DFT results

When reacted acetic acid (turned into C3H7O2 (with CH3 from the slab, on Si)) on amorphous SiO2 with 4.1 Si-CH3 per nm² (coverage 0.69 per nm²) is calculated with r2SCAN on r2SCAN+rVV10 geometries (remark: one small patch, and a learned potential made the glass; other products may be lower), the change in vacuum level on adsorption (after minus before) is 0.23 eV. We ran r2SCAN on r2SCAN+rVV10 geometries on intact adsorbed PF5 on hydroxylated α-Al2O3(0001), with 15.3 bridging OH per nm² (coverage 0.73 per nm²) (remark: at best metastable, as a reacted form is lower; a bond of the surface opens) and found that its change in vacuum level on adsorption (after minus before) is 1.26 eV. We ran r2SCAN on r2SCAN+rVV10 geometries on reacted N2O (split into N2 (with no bond to the surface) and O (on Si)) on Si(100)-(2×1), with one OH and one H on each dimer, and every OH on the same side of the row (coverage 0.85 per nm²) (remark: other products may be lower) and found that its change in vacuum level on adsorption (after minus before) is -0.01 eV. We ran r2SCAN on r2SCAN+rVV10 geometries on intact adsorbed BuSH on OH-terminated m-HfO2(-111) (terminal OH: 2.3 nm⁻², bridging OH: 2.3 nm⁻²) (adsorbed at an areal density of 0.76/nm²) and found that its change in vacuum level on adsorption (after minus before) is -0.30 eV.